HgPaF6 [Fm-3m] by r2SCAN → saturation magnetization 0.055 T
Co6Mn5Ti [Immm] by r2SCAN → saturation magnetization 1.76 T, electron spin polarisation at ε_F 77 %
Bi4Sc5 [I4/m] by r2SCAN+rVV10 → saturation magnetization 0.023 T, electron spin polarisation at ε_F -10 %
RuMoWV [F-43m] by r2SCAN → saturation magnetization 0.10 T, electron spin polarisation at ε_F 37 %
Pt7Ni5 [C2/m] by r2SCAN → saturation magnetization 0.49 T, electron spin polarisation at ε_F -53 %
Zn2AgMgBa2 [Ibam] by r2SCAN → saturation magnetization 0.025 T, electron spin polarisation at ε_F -9 %
Co5Mo [P-62m] by r2SCAN → saturation magnetization 1.14 T, electron spin polarisation at ε_F -44 %
ZrPu2K2Se6 [C2/m] by r2SCAN+rVV10 → saturation magnetization 0.34 T
Ba4SbTe2 [I41/amd] by r2SCAN+rVV10 → saturation magnetization 0.035 T, electron spin polarisation at ε_F 45 %
UBaNa2F8 [P1] by r2SCAN+U → saturation magnetization 0.12 T
Cr3CuO8 [C2/m] by r2SCAN+U → saturation magnetization 0.25 T
LiTiVSe4 [Cm] by r2SCAN → saturation magnetization 0.16 T, electron spin polarisation at ε_F 91 %